* wurtzite gallium mononitride, As–P complex (As$_{N}$–P$_{N}$), lowest-energy configuration for each charge state: r²SCAN (remark: not checked against measurements) algebraically smallest eigenvalue of P$_{ij}$, the elastic dipole tensor, in the 0 charge state (positive if the crystal expands) 37.5 eV, second-largest principal component of the elastic dipole tensor for charge state 0 (positive if the defect expands the lattice) 38.4 eV, largest principal value of the elastic dipole tensor in charge state 0 (positive for lattice expansion) 40.7 eV
* interstitial hydrogen near the interface between Al$_2$O$_3$ and Si(001), 0.0 Å into the amorphous Al2O3 from interface 2, the lower (001) face of Si against Al2O3, bonded to 1 Si at charge +1, bonded to 1 Si at charge -1: HSE06 (remark: one site in one model; shallow levels aren't counted) charge state of lowest formation energy with E$_F$ at the silicon valence band edge 1 e, stable charge state at the Si CBM -1 e
* InGaZnO$_4$ in a low-density amorphous state at 4.75 g/cm³, O atom (bonded to 2 In and 1 Zn; 3.19 Å from the defect) at interstitial H (charge -1; as a hydroxyl; nearest metals Zn at 2.6 Å, Zn at 2.7 Å, In at 3.0 Å, Ga at 3.5 Å and In at 3.8 Å): HSE06 on r2SCAN geometries (remark: such values missed their lab check; a learned potential made the glass; the structure isn't a minimum in HSE06; metals trap two of the electrons, and in HSE06 such forms are almost never as stable as charge +1; includes a lasting rearrangement of the glass) oxygen-17 quadrupolar coupling C_Q 4.88 MHz
* corundum (aluminum(III) oxide), Ca–Ge complex (Ca$_{Al}$–Ge$_{Al}$), charge -1, spin 1/2, about C3 symmetry, nucleus: O with 2 Al at 1.82 to 1.84 Å, 1 Ge at 2.02 Å and 1 Ca at 2.29 Å, 2.02 Å from the atom with the most spin, mean of 3 alike: r2SCAN on HSE06 geometries (remark: this charge is never the stable one) e²qQ/h for ¹⁷O 3.89 MHz, spin density integrated over the atom's Voronoi cell 0.061 electrons
* 4H-SiC (P63mc), Ge on Si's site next to a vacancy of C, in its lowest form at each charge: HSE06 (remark: it may have changed its form; not checked against measurements) Fermi level above E$_V$ at which the stable charge state changes between +1 and 0, with -2% biaxial strain in the (001) plane 1.726 eV
* SiO$_2$(101) (α-cristobalite, single SiOH: 4.9 nm⁻²), O atom (in C2H7O3Si; bonded to 2 O) of the adsorbed product of the step O-SiHMe2* + O3 → O-SiMe2(OOOH)* (earlier: SiH2Me2 binds at O-H and loses H as H2), adsorption density 0.61 nm⁻²: r2SCAN on r2SCAN+rVV10 geometries (remark: the product may have lower forms) ground-state QTAIM charge of O -0.04 e
* RhCl(CO)$_2$ adsorbed on the Rh-precovered (15.8 nm⁻²), Al/Rh-terminated (110) surface of RhAl, slab area 1.01 × 10⁻¹⁴ cm² per cell: rev-vdW-DF2 (remark: this method missed its lab check on clean surfaces; the surface itself rearranges) surface binding energy of the adsorbate, E$_b$ (negative if bound) -4.02 eV
* the gas-phase abstraction ScCp2Cl + SiH3 → ScCp2 + SiH3Cl: ωB97X-D3(BJ) first product's Hirshfeld charge on scandium 0.34 e, length of the new silicon–chlorine bond in the second reaction product 2.05 Å, Mayer bond order of the new Si-Cl bond in the second product 1.13, net charge on Si in the second product from Hirshfeld population analysis 0.34 e
* Al3 Ni2 (P$\bar{3}$m1), Cl interstitial migration: PBEsol on rescaled r2SCAN geometries (remark: not checked against measurements; the lowest interstitial has a host atom off its site, which may take a high barrier to reach; in the undisturbed crystal it would dissolve less, bind to vacancies much more strongly and perhaps move faster; one hop wasn't confirmed by a DFT saddle, so a barrier may be higher; reaching this path from the most stable site may cost more) energy barrier to diffusion parallel to the (001) plane uncorrected for zero-point vibrations 0.87 eV, E$_m$ in the (001) plane (incl. r2SCAN ZPE) 0.86 eV
* elemental silicon-I, In–Co complex (In$_{Si}$–Co$_{i}$), charge 0, spin 1, about C3v symmetry, nucleus: Si with 4 Si at 2.34 to 2.37 Å, 4.53 Å from the atom with the most spin, mean of 6 alike: DD-PBE0 on HSE06 geometries (remark: the isotropic part lacks core polarization) isotropic part of the ²⁹Si hyperfine tensor -5.04 MHz, anisotropic part b of the silicon-29 hyperfine interaction (where A∥ = a + 2b) -0.72 MHz
* HfO$_2$ (hafnium(IV) oxide) (Pca2$_1$), La substitutional on Hf (La$_{Hf}$), net magnetization 1 μB (q = 0), 0 μB (q = -1): HISS (remark: the same atoms are lower as another defect; such barriers missed their lab check, and real ones can be far lower) classical hole trapping barrier from configuration-coordinate potential energy curves, defect charge -1 before capture 0.00 eV, Marcus activation energy for hole capture by the defect in charge state -1 0.02 eV
* the gas-phase protolysis RuCl4 + (CH3)2NNH2 → Ru(CH3N(CH3)NH)Cl3 + HCl: ωB97M-V//ωB97X-D3(BJ) Eckart tunneling coefficient of the highest-lying transition state at 100 °C 1, Eckart tunneling coefficient of the highest-lying transition state at 200 °C 1, Eckart tunneling coefficient of the highest-lying transition state at 300 °C 1, Eckart tunneling coefficient of the highest-lying transition state at 400 °C 1
* diamond-cubic germanium (Fd$\bar{3}$m), P interstitial (P$_{i}$), q = -1: r2SCAN + T-matrix (remark: not checked against measurements; rough, as its electronic state depends on the k-points; rough, as an atom is too loosely held to be harmonic; sensitive to a small gap between the defect's levels) lowest resonance frequency in phonon scattering from the phase shifts, including broad resonances 1.5 THz
* InAs (F-43m), in uniaxial strain normal to (100), lateral lattice held: RPBE σ$_{true}$ at 1.2% tensile strain 0.77 GPa, σ$_{true}$ at 3% tensile strain 1.89 GPa, σ$_{true}$ at 6% tensile strain 3.62 GPa, σ$_{true}$ at 9% tensile strain 5.19 GPa, σ$_{true}$ at 12% tensile strain 6.59 GPa, σ$_{true}$ at 15% tensile strain 7.83 GPa
* gaseous (SiMeCl2)2, name: 1,1,2,2-tetrachloro-1,2-dimethyldisilane: binary-encounter-Bethe (BEB) theory on G0W0 levels//ωB97X-D3(BJ) (remark: not checked against measurements) total electron impact ionisation cross-section at 12 eV 0.331 Å², total electron impact ionisation cross-section at 15 eV 3.17 Å², total electron impact ionisation cross-section at 20 eV 9.62 Å², total electron impact ionisation cross-section at 30 eV 18.3 Å², total electron impact ionisation cross-section at 50 eV 24.8 Å², total electron impact ionisation cross-section at 70 eV 25.7 Å²
* cubic boron monophosphide, Ir substitutional on B (Ir$_{B}$): r2SCAN with HSE06 band edges (remark: spin-orbit coupling matters here, and is left out; less sure for a partly filled d or f shell; a charge may not be stable) trap level E$_t$ − E$_v$ (0/−) 1.92 eV, trap depth E$_c$ − E$_t$ (0/−) 0.05 eV